ZrHf2Se4Te2 (P3m1), on the lattice of ZrPt2Se4Te2 by r2SCAN+D3(BJ) → softest optical mode frequency at q = 0 (negative if unstable) 36.75 cm^-1
hexagonal Sc2S (P6_3mc) by PBEsol → softest optical mode frequency at q = 0 (negative if unstable) 66.04 cm^-1
rhombohedral InSbO3 (R3m), at p = 3 GPa by PBEsol → softest optical mode frequency at q = 0 (negative if unstable) 124.4 cm^-1, orientationally averaged electronic relative permittivity ε_r,∞ 4.616, isotropically averaged refractive index n(λ → ∞) 2.148, n_e − n_o -0.089
monoclinic ordered Cd0.5Hg0.5PbS1.5Se0.5 (Pm) by HSE06 → softest optical mode frequency at q = 0 (negative if unstable) 19.05 cm^-1
monoclinic K2Ag2ThS4 (C2/m), -1.6% [100] uniaxial strain by SevenNet-0 (machine-learned potential) → softest optical mode frequency at q = 0 (negative if unstable) 51.96 cm^-1
triclinic ordered HgIn0.5Al0.5I2 (P1) by r2SCAN → softest optical mode frequency at q = 0 (negative if unstable) 11.59 cm^-1
rhombohedral TaW4 (R-3m), biaxially strained by +2% in the (11-20) plane by r2SCAN → softest optical mode frequency at q = 0 (negative if unstable) 156.5 cm^-1
A15 V3Pb by BLYP → softest optical mode frequency at q = 0 (negative if unstable) 39.85 cm^-1